Computed values

compound & symmetry & system & method & remark & A(⁹¹Zr) principal value (smallest in magnitude) [MHz] & zirconium-91 principal hyperfine coupling (intermediate in magnitude) [MHz] & largest-magnitude principal value of the ⁹¹Zr hyperfine tensor [MHz] \\
\hline
ZrSiO4 & I41/amd & vacancy of O next to a vacancy of Si, charge -3, spin 1/2, about Cs symmetry, nucleus: Zr with 7 O at 2.14 to 2.30 Å, with the most spin & HSE06 & hardly checked against measurements for such a metal; much of the isotropic part may be the PAW potential's error; the isotropic part is numerically unsure by about 3 MHz; the orbital term is left out, and may be large; the isotropic part lacks core polarization & -44.2 & -75.0 & -120 \\
HZO (HfZrO₄) & Pc & hydrogen interstitial defect neighboring substitutional aluminum on the hafnium site, polar orthorhombic phase, Hf and Zr in alternate (001) planes, charge -1, spin 1/2, about C1 symmetry, nucleus: Zr with 7 O at 2.07 to 2.25 Å, 3.54 Å from the atom with the most spin & HSE06 & hardly checked against measurements for such a metal; this charge is never the stable one; much of the isotropic part may be the PAW potential's error; the isotropic part is numerically unsure by about 3 MHz; the orbital term is left out, and may be large; the isotropic part lacks core polarization & -12.0 & -15.3 & -16.1 \\
baddeleyite-type hafnia & - & substitutional zirconium on the hafnium site neighboring substitutional yttrium on the hafnium site, charge +1, spin 1, about C1 symmetry, nucleus: Zr with 7 O at 2.00 to 2.27 Å, part of the defect, 3.65 Å from the atom with the most spin & HSE06 & the isotropic part is numerically unsure by about 3 MHz; the isotropic part lacks core polarization & 0.18 & 0.40 & 0.42 \\
monoclinic ZrO2 & P21/c & Cl on O's site next to Sr on Zr's site, charge -2, spin 1/2, on the O site with 3 Zr at a mean 2.09 Å, about C1 symmetry, nucleus: Zr with 7 O at 2.06 to 2.30 Å, 3.09 Å from the atom with the most spin & HSE06 & hardly checked against measurements for such a metal; much of the isotropic part may be the PAW potential's error; the isotropic part is numerically unsure by about 3 MHz; the orbital term is left out, and may be large; the isotropic part lacks core polarization & 16.8 & 34.9 & 43.1 \\
beta-gallium(III) oxide & C2/m & substitutional zirconium on the gallium site neighboring substitutional lithium on the gallium site, charge +1, spin 1, on the Ga site with 4 O at a mean 1.84 Å and the Ga site with 6 O at a mean 2.00 Å, about C1 symmetry, nucleus: Zr with 6 O at 2.03 to 2.17 Å, part of the defect, 4.85 Å from the atom with the most spin & HSE06 & the isotropic part is numerically unsure by about 3 MHz; the isotropic part lacks core polarization & 0.04 & 0.06 & -0.09 \\